{"compound": "YW2B6", "space_group": "P6/mmm", "method": "optB88-vdW", "calculated energy gap [eV]": 0.00}
{"compound": "GeC (germanium carbide)", "space_group": "R-3m", "method": "PET-OMat-S (machine-learned potential)", "V/N [Å3/atom]": 12.6}
{"compound": "Pb2STe", "space_group": "R-3m", "method": "PBEsol", "remark": "without LO-TO splitting", "ω_max(Γ) [cm^-1]": 212}
{"compound": "Hf3C2F", "space_group": "P-3m1", "method": "r2SCAN-L", "N(E) within ~0.2 eV of E_F [states/eV per atom]": 0.320}
{"compound": "Sr2Si3Al5", "space_group": "P-4m2", "method": "HSE06", "remark": "doubtful: it includes the strain energy of another functional's geometry", "ΔE_f [eV/atom]": -0.18}
{"compound": "VTl2F4", "space_group": "I4/mmm", "system": "+1.6% equibiaxial strain in (001)", "method": "LDA", "N(E) within ~0.2 eV of E_F [states/eV per atom]": 0.407, "spin polarization P close to the Fermi level [%]": 83.87, "max. atomic spin moment m_s [μ_B]": 2.857}
{"compound": "InGeSb", "space_group": "P3m1", "method": "r²SCAN", "unit cell dimension a [Å]": 4.085, "unit-cell edge length c [Å]": 5.400, "mass per unit volume [g/cm^3]": 6.579, "average distance from each atom to its closest neighbor [Å]": 2.842, "average nearest-neighbor distance around Ge (CN = 6) [Å]": 2.876}
{"compound": "TiPt2Se4Te2", "space_group": "P-3m1", "system": "-2% uniaxial deformation along [11-20]", "method": "r2SCAN+D3(BJ)", "lowest zone-center optical phonon frequency (negative if imaginary) [cm^-1]": 25.83}
{"compound": "W2RuNi", "space_group": "I4/mmm", "system": "at the lattice parameters of W2RuPt", "method": "PBEsol", "magnetic moment per atom [μB per atom]": 0.00}
{"compound": "InAl3N2P2", "space_group": "P3m1", "method": "r²SCAN", "V/N [Å3/atom]": 16.1}
{"compound": "HgTe", "space_group": "F-43m", "method": "HSEsol", "calculated energy gap [eV]": 0.00, "expt.": "band gap 0.0 eV (zincblende, 298 K, zero-gap, direct)"}
{"compound": "HfFeNiSi2", "space_group": "I-4m2", "system": "-2.4% uniaxial deformation along [001]", "method": "r²SCAN", "V/N [Å3/atom]": 13.1}